{"formula": "amorphous phase of In-Ga-Zn-O with 2:1:2 cation stoichiometry", "case": "Zn atom (bonded to 4 O; 3.71 Å from the defect) at interstitial H (charge -1; as H on metal; nearest metals Zn at 1.6 Å, In at 2.1 Å, In at 2.6 Å, In at 3.0 Å and In at 3.4 Å)", "xc": "LAK on r²SCAN geometries", "remark": "such values missed their lab check; a learned potential made the glass; usually not the lowest form at this charge", "quadrupole coupling C_Q of ⁶⁷Zn [MHz]": -19.2}
{"formula": "amorphous Ti47N33O20", "xc": "DFT-r2SCAN", "remark": "not checked against measurements; a learned potential made the glass", "density [g/cm³]": 4.66, "rough bulk modulus [GPa]": 180}
{"formula": "polar o-HfO2 co-doped with cation-site Y (3.12%) and anion-site H (1.56%)", "case": "stress-free, one quasi-random Hf31YO63H cell, uniform polarization reversal through the tetragonal structure", "xc": "DFT (LDA)", "remark": "not checked against measurements", "switching barrier [meV per formula unit]": 72.4, "energy of the reversed state relative to the start, with the dopants left in place [meV per formula unit]": 7.0, "spontaneous polarization (half the charge switched along c) [μC/cm²]": 54.7}
{"formula": "wurtzite AlN", "sg": "P63mc", "case": "Si on Al's site next to Y on Al's site, in its lowest form at each charge", "xc": "DD-r²SCAN", "remark": "not checked against measurements", "lowest principal value of the elastic dipole (positive if it expands the crystal) (charge +1, Fermi level at the valence band top) [eV]": 9.4, "middle principal value of the elastic dipole (positive if it expands the crystal) (charge +1, Fermi level at the valence band top) [eV]": 13.1, "highest principal value of the elastic dipole (positive if it expands the crystal) (charge +1, Fermi level at the valence band top) [eV]": 14.4}